Computed values

r²SCAN+rVV10 with HSE06 band edges gives TiO$_{2}$(112) [I4$_{1}$/amd] covered by olivine-type Ca$_{2}$GeO$_{4}$(010) a ΔE$_{v}$ (Ca$_{2}$GeO$_{4}$ relative to TiO$_{2}$) of 0.33 eV and a ΔE$_{c}$ (Ca$_{2}$GeO$_{4}$ relative to TiO$_{2}$) of 2.19 eV.
r²SCAN+rVV10 with HSE06 band edges gives fcc Cu(111)/palmierite-type Ba$_{3}$V$_{2}$O$_{8}$(0001) (remark: this method failed a lab check: a barrier's change between two metals on one substrate) an electron injection barrier of 3.41 eV and a hole injection barrier of 1.93 eV.
r²SCAN+rVV10 gives zircon-type ZrSiO$_{4}$(110) deposited on cubic TiC(100) (remark: this method missed its lab check) a static ε$_{zz}$ of the film (z along the normal) of 12.4.
r²SCAN+rVV10 gives orthorhombic KNbO$_{3}$(010) deposited on perovskite GdGaO$_{3}$(001) a work of separation (WoS) of 2.68 J/m2, a shortest interatomic distance across the interface of 1.97 Å and an interface dipole Δ of 0.06 eV.
dielectric-dependent PBE0 predicts that the a-Hf$_{0.9}$La$_{0.1}$O$_{1.95}$/Si$_{3}$Ge interface (remark: a learned potential made the glass; this method failed its lab check) has a calculated insulator bandgap E$_{g}$ of 6.077 eV.
r²SCAN+rVV10 gives tetragonal BaO$_{2}$(110) deposited on hexagonal BN(0001) a work of separation (WoS) of 0.41 J/m2, a shortest interatomic distance across the interface of 3.12 Å and an interface dipole Δ of -0.06 eV.
HSE06 hybrid DFT gives substitutional S on the As site at the Ag(110)/GaAs(110) interface (2.2×10¹⁴ per cm²) (remark: a lone dopant may differ; an idealized interface; the same calculation in r2SCAN failed its lab check on Si and Ge) a Φ$_{Bn}$ of 0.79 eV and a SBH for holes of 0.56 eV.
r2SCAN meta-GGA gives nickel in hexagonal close-packed cobalt at 700 K a free energy of solute segregation to grain boundaries of -0.042 eV, a solute segregation energy at the strongest trapping site of 0.000 eV and a misfit volume ΔV of -0.003 Å^3.
r²SCAN+rVV10 gives Be(0001) deposited on B-terminated NbB$_{2}$(0001) an interfacial cleavage energy of 3.00 J/m2, a work of adhesion (capped at twice the metal surface energy) of 3.00 J/m2, an angle of contact of 60 deg and a film–substrate separation of 1.64 Å.
r²SCAN+rVV10 predicts that Fd-3m HfW2(111) on P-6m2 WN(0001) has a work of separation (WoS) of 6.74 J/m2, a shortest interatomic distance across the interface of 2.59 Å and a work function difference (HfW$_{2}$ minus WN) of 0.18 eV.
r²SCAN+rVV10 with HSE06 band edges predicts that rock-salt ThP(100)/kesterite Cu$_{2}$ZnGeTe$_{4}$(001) (remark: this method failed a lab check: a barrier's change between two metals on one substrate) has an electron injection barrier of 0.11 eV and a hole injection barrier of 0.28 eV.
r²SCAN with HSE06 band edges predicts that NbGe2 on AlAs(001) (remark: this method failed a lab check: a barrier's change between two contacts on one III–V crystal; this method failed a lab check: a barrier's change between two nitrides or other such compounds on Si or Ge) has an electron injection barrier of 0.83 eV and a hole injection barrier of 1.16 eV.